N12 gives a neutral Hf vacancy in HfTaS2Te2 (space group P3m1) (24-atom cell) a density of electronic states g(E) within roughly 0.4 eV on either side of the Fermi level of 0.511 states/eV per atom.
PET-OMat-S (machine-learned potential) gives neutral antisite S on the Sn sublattice in CdSnS2 (space group P4/mmm, no. 123) (32-atom supercell, referenced to the pure elements) (remark: doubtful: it includes the strain energy of another functional's geometry) a formation enthalpy of 2.06 eV.
HISS predicts that MgZrSc5Sn (space group Amm2, no. 38) has a density of electronic states g(E) within roughly 0.4 eV on either side of the Fermi level of 0.921 states/eV per atom and a mixing energy relative to MgZr6Sn and MgSc6Sn in the P-6m2 structure of 14.62 meV/atom.
DFT-LDA predicts that Ca2Ir2RuAu (space group C2/m) has a density of electronic states g(E) within roughly 0.4 eV on either side of the Fermi level of 0.883 states/eV per atom.
rev-vdW-DF2 predicts that HfZrTiSnS8 (space group P2/m, no. 10) has a formation energy of -1.31 eV atom⁻¹.
PET-MAD-S 1.6 (machine-learned potential) predicts that ZrAgAl (space group P6_3/mmc, no. 194) has an average volume per atom of 18.6 A^3/atom.
hybrid DFT (HSE06) predicts that an AlB3N4(11-20) slab (space group R3m, no. 160) (t_film = 4.0 Å) has a specific surface energy of 1.97 J/m².
mBEEF predicts that Re substituting for Sn in NiAs-type SnCu (space group P63/mmc) (1 in 16) has a density of electronic states g(E) within roughly 0.4 eV on either side of the Fermi level of 0.403 states/eV per atom.
HSE06+D3(BJ) predicts that a 2D form of UNI (space group P4/nmm, no. 129) (1-layer) (remark: doubtful) has a calculated electronic band gap of 1.01 eV.
DFT (r2SCAN) gives a Pt2SnBi(11-20) slab (space group P-6m2, no. 187) (t_film = 6.4 Å) a specific surface energy of 0.89 J/m².
DFT (PBEsol) gives Ta5VN10 (space group Amm2, no. 38) (remark: doubtful: the cell and its end members may not have kept one structure) a mixing energy relative to Ta3N5 and V3N5 in the Cmcm structure of 38.42 meV/atom.
r2SCAN+rVV10 predicts that Cd substituting for In (next to 6 Cu) in CoCuIn2 (space group P6/mmm) (1 in 18) has a substitution energy E_sub of 0.19 eV.
mBEEF gives an Y2Al3Si2(001) slab (space group C2/m, no. 12) (t_film = 12.9 Å) a density of electronic states g(E) within roughly 0.2 eV on either side of the Fermi level of 0.359 states/eV per atom.
AM05 gives CaScMg4Cu4 (space group P-1, no. 2) a density of electronic states g(E) within roughly 0.4 eV on either side of the Fermi level of 0.558 states/eV per atom.
DFT (PBEsol) gives VWGe4 (space group C2/m, no. 12) a density of electronic states g(E) within roughly 0.2 eV on either side of the Fermi level of 0.379 states/eV per atom.
DFT (PBEsol) predicts that a LaZrSi(100) slab (space group P4/nmm, no. 129) (t_film = 6.4 Å) has a specific surface energy of 1.44 J/m².
DFT (r2SCAN) gives Cu4Sn3Pb5 (space group P-43m, no. 215) a density of 9.460 g/cm3, an average nearest-neighbour interatomic distance of 2.839 Å, a length of lattice vector a of 6.611 Å, a mean nearest-neighbour (NN) distance of tin for a coordination number of 4 of 2.839 Å and a mean nearest-neighbour (NN) distance of lead for a coordination number of 4 of 2.878 Å.
r2SCAN+rVV10 gives TiNiAl5 (space group Cm, no. 8) a density of electronic states g(E) within roughly 0.4 eV on either side of the Fermi level of 0.481 states/eV per atom.
hybrid DFT (HSE06) gives a neutral Se-site vacancy (site 2 of 4) in Hg2Zn5Se7 (space group Imm2, no. 44) (28-site supercell) a calculated widest DOS gap near the Fermi level EF of 1.574 eV and a calculated E_LUMO − E_HOMO of 1.574 eV.
DFT (r2SCAN) predicts that a Ta-for-Zr substitution in Hf3Zr2CN4 (space group I4/mmm, no. 139) (site fraction 1/10) has a substitution energy E_sub of 1.66 eV.
evGW0@r2SCAN predicts that a Te-for-Cl substitution (1-fold site) in K4Ru2OCl10 (space group I4/mmm, no. 139) (site fraction 1/20) has a calculated widest DOS gap near the Fermi level EF of 1.964 eV and a calculated E_LUMO − E_HOMO of 1.964 eV.
DFT-LDA predicts that a RbSnCl2I(001) slab (space group P2_1/m, no. 11) (t_film = 8.2 Å) (remark: doubtful: it includes the strain energy of another functional's geometry) has a specific surface energy of 0.17 J/m².
PBEsol+DMFT predicts that Ba3MnSb2O6 (space group P-3m1) has a largest screened d-shell local moment in the paramagnetic phase of 4.669 μ_B and a maximum instantaneous local moment of a d shell of 4.707 μ_B.
MS-PBEl predicts that MgAg2SiS4 (space group I-42m, no. 121) has a calculated widest DOS gap near the Fermi level EF of 1.981 eV and a calculated E_LUMO − E_HOMO of 1.981 eV.
WC gives a neutral Zr-site vacancy (site 2 of 3) in Zr5S8 (space group C2/m, no. 12) (supercell of 26 atoms, under zirconium-rich conditions) (remark: doubtful: it includes the strain energy of another functional's geometry) a formation enthalpy of 4.18 eV.
DFT (PBEsol) predicts that the (101) surface of LiLuF4 (space group I41/a) (9.2 Å film) has an E_vac − E_CBM of 1.70 eV.
MACE-MPA-0+D3(BJ) (machine-learned potential) predicts that a neutral Te-site vacancy (site 3 of 3) in ordered Cd0.875Zn0.125Se0.625Te0.375 (space group P3m1, no. 156) (48-atom supercell, referenced to the pure elements) has a formation enthalpy of 2.06 eV.
rVV10 predicts that a vanadium-for-Mo substitution in orthorhombic MoO3 (V doping level: 25%) (remark: doubtful: the moment doesn't fit the electron count, so bands are partly filled on this k-mesh) has a net spin magnetization integrated over the cell of 0.865 μ_B and a maximum spin magnetic moment on a single atom of 0.412 μ_B.
r2SCAN+rVV10 gives Zr2RuOsFe2Sn2 (space group P-42m, no. 111) a formation energy of -0.27 eV atom⁻¹.
r2SCAN+rVV10 gives Cu substituting for Ru in SrRu2P2 (space group I4/mmm) (1 in 10) a substitution energy E_sub of 1.51 eV.
PET-OMat-S (machine-learned potential) predicts that CaMgLa4Se3S3 (space group P2/m) has a transverse acoustic velocity vT in polycrystalline form of 2.452 km/s and a Debye temperature from elastic wave velocities of 276.5 K.
DFT (PBEsol) predicts that YTaIr2Sb2 (space group Pmn2_1, no. 31) has a formation energy of -0.74 eV atom⁻¹.